| Formula | System | Functional | Remark | Result |
|---|---|---|---|---|
| hydroxylated monoclinic ZrO2(-111), with 4.5 bridging OH per nm² | ordered monolayer of the silanetriol C10H7F17O3Si (O-H* + R-Si(OH)3 → O-Si(OH)2R* + H2O, R = 1H,1H,2H,2H-perfluorodecyl), 2.25 molecules per nm², 1 per cell | BEEF-vdW on rev-vdW-DF2 geometries | this kind of calculation missed its lab check; such changes were mostly too negative; the silanes aren't cross-linked; protons moved, so the layer isn't quite the equation's product; includes a rearrangement of the surface | change in work function on coating (the step in the vacuum level, with no band bending) 0.38 eV |
| adsorbate-free rutile-type SnO2(110) | ordered monolayer of the thiol C6HF5S (R-SH → RS* + H*, R = pentafluorophenyl, H* on a surface anion), molecules packed at 1.86 per nm², 2 to a cell | optB88-vdW on rev-vdW-DF2 geometries | this kind of calculation missed its lab check; sensitive to the slab's thickness; such changes were mostly too negative | change in work function on coating (the step in the vacuum level, with no band bending) -0.73 eV |
| hydroxylated α-Al2O3(1-102), with 4.1 terminal OH and 4.1 bridging OH per nm² | ordered monolayer of the aminosilane C14H16F17NSi (O-H* + R-SiMe2(NMe2) → O-SiMe2R* + HNMe2, R = 1H,1H,2H,2H-perfluorodecyl), 2.74 molecules per nm², 2 per cell | r2SCAN+rVV10 on rev-vdW-DF2 geometries | this kind of calculation missed its lab check; such changes were mostly too negative | change in work function on coating (the step in the vacuum level, with no band bending) 1.02 eV |
| clean molybdenum (110) surface | ordered monolayer of the phosphonic acid C6H2F5O3P (R-PO(OH)2 → RPO3H* + ½ H2, R = pentafluorophenyl), molecules packed at 2.86 per nm², 1 to a cell | BEEF-vdW on rev-vdW-DF2 geometries | this kind of calculation missed its lab check; such changes were mostly too negative | change in work function on coating -0.63 eV |
| clean hexagonal La2O3(0001) | ordered monolayer of the alcohol C8H18O (R-OH → RO* + H*, R = octyl, H* on a surface anion), molecules packed at 3.74 per nm², 2 to a cell | BEEF-vdW on rev-vdW-DF2 geometries | this kind of calculation missed its lab check; such changes were mostly too negative; includes a rearrangement of the surface | change in work function on coating (the step in the vacuum level, with no band bending) -1.22 eV |
| dimerized Ge(100)-(2×1) with each dimer atom's dangling bond saturated by one H | ordered monolayer of the alkene C13H27N (Ge-H* + R-CH=CH2 → Ge-CH2CH2R*, R = 11-aminoundecyl), molecules packed at 3.13 per nm², 1 to a cell | optB88-vdW on rev-vdW-DF2 geometries | this kind of calculation missed its lab check; such changes were mostly too negative | change in work function on coating (the step in the vacuum level, with no band bending) -1.32 eV |
| bare Ag(111) | ordered monolayer of the phosphonic acid C10H6F17O3P (R-PO(OH)2 → RPO3* + H2, R = 1H,1H,2H,2H-perfluorodecyl), 2.78 molecules per nm², 1 per cell | rev-vdW-DF2 | this kind of calculation missed its lab check; such changes were mostly too negative | change in work function on coating 1.96 eV |
| β-Mo2N, clean (001) surface | ordered monolayer of the phosphonic acid C18H39O3P (R-PO(OH)2 → RPO3H* + ½ H2, R = octadecyl), molecules packed at 3.69 per nm², 2 to a cell | rev-vdW-DF2 | this kind of calculation missed its lab check; r2SCAN+rVV10's magnetism here may be an artefact; such changes were mostly too negative; protons moved, so the layer isn't quite the equation's product | change in work function on coating -1.18 eV |
| bare wurtzite ZnO(10-10) | ordered monolayer of the amine C8H19N (R-NH2 → RNH2*, R = octyl), 4.47 molecules per nm², 3 per cell | BEEF-vdW on rev-vdW-DF2 geometries | this kind of calculation missed its lab check; such changes were mostly too negative | change in work function on coating (the step in the vacuum level, with no band bending) -2.57 eV |
| unfunctionalized RuAl(110) | ordered monolayer of the phosphonic acid C11H26NO3P (R-PO(OH)2 → RPO3H* + ½ H2, R = 11-aminoundecyl), molecules packed at 3.19 per nm², 2 to a cell | r2SCAN+rVV10 on rev-vdW-DF2 geometries | this kind of calculation missed its lab check; r2SCAN+rVV10's magnetism here may be an artefact; such changes were mostly too negative | change in work function on coating -1.76 eV |
| bare GaN(10-10) | ordered monolayer of the sulfonic acid C8H18O3S (R-SO3H → RSO3* + H*, R = octyl, H* on a surface anion), 2.43 molecules per nm², 2 per cell | BEEF-vdW on rev-vdW-DF2 geometries | this kind of calculation missed its lab check; such changes were mostly too negative | change in work function on coating (the step in the vacuum level, with no band bending) -0.03 eV |
| bare WC(0001), ending in W | ordered monolayer of the thiol C10H5F17S (R-SH → RS* + ½ H2, R = 1H,1H,2H,2H-perfluorodecyl), molecules packed at 2.73 per nm², 1 to a cell | optB88-vdW on rev-vdW-DF2 geometries | this kind of calculation missed its lab check; such changes were mostly too negative; noisy by about 0.05 eV | change in work function on coating -1.31 eV |
| clean copper (110) surface | ordered monolayer of the phosphonic acid C4H11O3P (R-PO(OH)2 → RPO3H* + ½ H2, R = butyl), molecules packed at 3.72 per nm², 1 to a cell | optB88-vdW on rev-vdW-DF2 geometries | this kind of calculation missed its lab check; such changes were mostly too negative; noisy by about 0.05 eV; a thicker slab binds a little more weakly | change in work function on coating -0.65 eV |
| clean tantalum (110) surface | ordered monolayer of the phosphonic acid C2H7O3P (R-PO(OH)2 → RPO3H* + ½ H2, R = ethyl), molecules packed at 3.72 per nm², 2 to a cell | optB88-vdW on rev-vdW-DF2 geometries | this kind of calculation missed its lab check; such changes were mostly too negative; noisy by about 0.05 eV | change in work function on coating -2.85 eV |
| bare TiN(100) | ordered monolayer of the carboxylic acid C13H23F3O2 (R-COOH → RCOO* + ½ H2, R = 12,12,12-trifluorododecyl), 3.74 molecules per nm², 1 per cell | r2SCAN+rVV10 on rev-vdW-DF2 geometries | this kind of calculation missed its lab check; such changes were mostly too negative | change in work function on coating 1.08 eV |
| clean ruthenium (0001) surface | ordered monolayer of the phosphonic acid C18H39O3P (R-PO(OH)2 → RPO3* + H2, R = octadecyl), molecules packed at 3.97 per nm², 1 to a cell | optB88-vdW on rev-vdW-DF2 geometries | this kind of calculation missed its lab check; such changes were mostly too negative; noisy by about 0.05 eV | change in work function on coating -1.08 eV |